Simulation summary

| Crystal | Space group | Functional | Remark | Result |
|---|---|---|---|---|
| Hg3SSeTe | P3m1, trigonal | r²SCAN | without LO-TO splitting | maximum zone-center phonon frequency (no LO-TO splitting) 242 cm⁻¹ |
| Li5LuF8 | I-4m2, tetragonal | r²SCAN | - | heat of formation -3.47 eV per atom |